First-principles data

AuMg2LiAs2(110) surface (I-42d, tetragonal) | r2SCAN | specific surface energy 0.59 J/m2
Ba4Si4C3(130) surface (P21, monoclinic) | r2SCAN | specific surface energy 0.47 J/m2